MoZrP (#189) by optB88-vdW -> DOS at E_F 0.436 states/eV per atom
NbBiPb2O6 (#25), at 6 GPa by r²SCAN+rVV10 -> maximum first-shell bond length around lead 2.769 Å, volume strain ε_V -8.241 %
WNbS4 (#8), +2.4% uniaxial strain along [001] by GFN1-xTB (tight binding) -> mean atomic volume 16.6 A^3/atom
Sn3ZrS8, isolated sheet by DFT (LDA) -> CBM effective mass 0.36 m₀
CoCu (P-6m2), -0.8% uniaxial strain along [11-20] by DFT (PBE) -> magnetic moment per atom 0.79 μ_B/atom
Ga4AsP3 (#215) by PBE+D2 (remark: doubtful: it includes the strain energy of another functional's geometry) -> formation energy -0.41 eV atom⁻¹
Sn3Mg5K2 (#139) by rSCAN (remark: doubtful: it includes the strain energy of another functional's geometry) -> formation energy -0.26 eV atom⁻¹
Nb3ZrC2N2 (#156) by DFT (r2SCAN) -> N(E) within ~0.4 eV of E_F 0.349 states/eV per atom
IrCu (P4/mmm) by DFT (PBE) -> bulk modulus B_0 228 GPa
Ba2CaTi3O9 (P-3m1) by MACE-MPA-0+D3(BJ) (machine-learned potential) -> mean atomic volume 12.4 A^3/atom
B2 NiMn (Pm-3m), +2% biaxial strain in the (001) plane, other dimensions held by MEAM (force field) -> lowest optical phonon frequency at Γ (imaginary shown as negative) 286.1 cm⁻¹
GaInSe3 (#8) by PET-MAD-S 1.6 (machine-learned potential) (remark: doubtful: it relaxed to a cell whose proportions differ from the given one's by over 8%) -> G_Hill 15.69 GPa, Hill-averaged Young's modulus 40.57 GPa, Poisson's ratio from the Hill-averaged bulk and shear moduli 0.293, longitudinal acoustic velocity (polycrystalline average) 3.128 km s⁻¹, transverse elastic wave velocity in the polycrystal 1.692 km s⁻¹, θ_D from elastic constants 190.9 K
Ag2O3 (#224) by DFT (LDA) -> N(E) within ~0.2 eV of E_F 0.711 states/eV per atom
Sn2Ni2TiHf (#31), +1.5% biaxial strain in the (100) plane by DFT (PBE) -> a 4.227 Å, length of lattice vector b 8.661 Å, c-axis length 6.139 Å, ρ 8.587 g/cm3, avg. NN distance r_NN 2.604 Å, shortest Hf nearest-neighbour distance 2.621 Å
RuTiCa2O6 (#87) by DFT (PBE) -> DOS at E_F 0.260 states/eV per atom, spin polarisation in the vicinity of the Fermi level -99.99 %, maximum local spin moment 1.059 μB
MnFePd2 (Pmmm) by DFT (PBE) (remark: not the ground state) -> N(E) within ~0.2 eV of E_F 0.825 states/eV per atom, mean carrier speed at the Fermi energy 3.475 10⁵ m/s, spin polarisation in the vicinity of the Fermi level -64.82 %, maximum local spin moment 3.795 μB